DFT (LDA) gives Be-doped polar orthorhombic HfO₂ (Pca2₁) with Be on 3.12% of cation sites and charge-compensating vacancies on 1.56% of O sites (stress-free, Hf₃₁BeO₆₃ SQS supercell, one configuration) a mean static permittivity (at fixed strain) of 21.1, a static permittivity along the long axis a (at fixed strain) of 18.7, a static permittivity along b (at fixed strain) of 23.2 and a static permittivity along the polar axis c (at fixed strain) of 21.6.